Simulation summary

When the intermediate in the aqueous oxidation of the Si-H bond of SiH(GeH3)2-H (a cluster model of SiGe) by H2O2 with F⁻ (3 further explicit waters, etchant at 1 mol/L, its parts already together, multistep oxidation; at this point: adduct) is calculated with ωB97M-V/SMD//B3LYP-D4, the Wiberg index of the scissile Si–H bond to the leaving group is 0.90, the intrinsic atomic orbital (IAO) charge on the Si center is 0.56 e, the IAO partial charge of the leaving hydrogen atom is -0.17 e and the Si-O WBO (newly formed bond) is 0.35.
When the bond-breaking step RuOF4* → RuF4* + O* on hydrogen-precovered ruthenium (0001), 11.8 H nm⁻² (1.02 nm² cell) is calculated with harmonic transition-state theory on RPBE//rev-vdW-DF2 (remark: may be too fast, as any rise to the separated fragments isn't counted), the decadic logarithm of the forward rate coefficient in s⁻¹ at 200 °C is 11.1, the decadic logarithm of the forward rate coefficient in s⁻¹ at 300 °C is 11.5, the decadic logarithm of the forward rate coefficient in s⁻¹ at 400 °C is 11.8 and the decadic logarithm of the reactive sticking coefficient at 300 °C in the absence of blocking by the layer is 0.0.
When substitutional Mg on the Ru site in amorphous Ru50Ti50 (mean over sites) is calculated with r2SCAN meta-GGA (remark: not checked against measurements; a learned potential made the glass; only 2 sites gave a value; sites were chosen for an easy hop of the host's atom), the ΔE‡ for the hop into a neighboring Ru vacancy is 0.37 eV.
We ran HSE06 hybrid DFT on titanium incorporated on the gallium sublattice neighboring lithium incorporated on the gallium sublattice (Ti_Ga–Li_Ga) in monoclinic gallium oxide (charge +1, spin 1, on the Ga site with 4 O at a mean 1.84 Å and the Ga site with 6 O at a mean 2.00 Å, about C1 symmetry, nucleus: Li with 4 O at 1.84 to 1.95 Å, part of the defect, 1.93 Å from the atom with the most spin) and found that its A(⁷Li) principal value (smallest in magnitude) is -0.62 MHz, its intermediate-magnitude principal value of the ⁷Li hyperfine tensor is -2.80 MHz and its A(⁷Li) principal value (largest in magnitude) is -5.32 MHz.
We ran HSE06 at r2SCAN's lattice on an arsenic-site vacancy neighboring beryllium incorporated on the aluminum sublattice (V_As–Be_Al) in aluminum arsenide (charge -1, Cs symmetry, local vibrational mode: the 3rd highest of 3, in a phonon gap) (remark: its lab check passed, but had no case like this) and found that its harmonic mode frequency ω (64-site supercell, Brillouin zone sampled at one point) is 289 cm⁻¹.
When a Zn atom (with a share of the trapped electrons; neighbours O at 1.91 and 1.93 Å; nearest metal In at 2.61 Å; 1.48 Å from the defect) at an O vacancy with one H 3.6 Å away (charge -1; as H on metal; the missing O was bonded to 2 In and 1 Ga; the metals nearest to the vacant site are Zn at 1.5 Å, In at 1.9 Å, Zn at 2.1 Å, Zn at 2.6 Å and Ga at 3.0 Å) in amorphous InGaZnO4 (cooled at 270 K/ps) is calculated with r2SCAN meta-GGA (remark: such values missed their lab check; a learned potential made the glass; metals trap two of the electrons, and in HSE06 such forms are almost never as stable as charge +1; includes a lasting rearrangement of the glass), the C_Q(⁶⁷Zn) is 43.3 MHz and the asymmetry parameter of the nuclear quadrupole interaction is 0.25.
We ran HSE06 hybrid DFT on interstitial H (charge 0; as H on metal; nearest metals Zn at 1.7 Å, In at 2.1 Å, In at 2.4 Å, In at 3.0 Å and In at 3.3 Å) in In-Zn-O in the amorphous phase (In:Zn at. ratio 1:1) (remark: not checked against measurements; a learned potential made the glass; the structure isn't a minimum in HSE06) and found that its energy relative to the average of the two neighboring charge states, positive if this configuration is never stable, with only the hydride counted at -1 is 2.51 eV.
We ran PBE0-D3(BJ)/SMD//B3LYP-D4 on Si–Si bond oxidation by H2O2 in the presence of HCl in water (SiH2(OH)-SiH3 cluster model of Si) (3 further explicit waters, etchant at 1 mol/L, its parts already together, multistep oxidation) (remark: this method missed its lab check; the change with temperature is unreliable) and found that its log10 of the per-bond transition state theory rate in s⁻¹ at 80 °C with 1 M preformed etchant complex is -0.6.